Task: estimate the r2SCAN molecular dynamics result for the recoil ejection of F from the surface of initially bare TiN(100), with N replaced by 3 F at 8.4 per nm² (fluorine at the very top of the slab, attached through 1 F–Ti bond, recoiling perpendicularly outward, 0 K, 0.71 nm² cell) (remark: not checked against measurements; the fragment may still share charge with the slab where its flight was stopped).
Answer: threshold recoil energy 7.39 eV and threshold recoil energy as a multiple of the removal energy without relaxation 1.17

Q: What does r2SCAN molecular dynamics give for the recoil ejection of Br from the surface of initially bare Ge(100), with buckled dimers (p(2×2)), then modified (added HBr: 1.6 per nm²) (kick along the outward normal to the Br atom, which has 1 Br-Ge bond to the surface and is outermost, 1.28 nm² cell at 0 K) (remark: this method missed its lab check on differences between elements' cohesive energies)?
A: The threshold recoil energy is 3.78 eV and the threshold recoil energy as a multiple of the removal energy without relaxation is 1.15.

Q: What does r2SCAN molecular dynamics give for the recoil ejection of W from the surface of clean W(110) surface after addition of 10.6 O/nm² (outward normal recoil of W (10 W-W, 3 W-O surface bonds, depth 1.16 Å below the top atom), cell area 0.85 nm², 0 K) (remark: this method missed its lab check on differences between elements' cohesive energies; the free atom's calculated spin isn't the real one's; it probably has to squeeze past another atom)?
A: The threshold recoil energy is 17.5 eV and the threshold recoil energy as a multiple of the removal energy without relaxation is 1.39.

Q: What does r2SCAN molecular dynamics give for the recoil ejection of HfF from the surface of rearranged form of amorphous HfO2 with F, then modified (O replaced by 2 F: 1.7 per nm²) (kick along the outward normal to the group HfF as a whole, which has 5 Hf-O and 2 Hf-F bonds to the surface and whose Hf lies 3.35 Å below the highest atom, 1.19 nm² cell at 0 K) (remark: not checked against measurements; it probably comes clear as an ion, and the cost of making it neutral is counted; may be off, as the trajectory didn't conserve energy well; it probably has to squeeze past another atom; a learned potential made the glass; the threshold for a recoil of one of its atoms alone could be quite different)?
A: The ejection threshold energy, Hf leaving as HfF3O is 18.4 eV.

Q: What does r2SCAN molecular dynamics give for the recoil ejection of O from the surface of fluorinated bixbyite-phase In2O3 (111) surface with 3.4 bridging F per nm² (1.78 nm² slab at 0 K, O launched along the outward normal from 1.83 Å below the top atom, 4 bonds to substrate In) (remark: not checked against measurements)?
A: The threshold recoil energy is 7.97 eV and the threshold recoil energy as a multiple of the removal energy without relaxation is 1.22.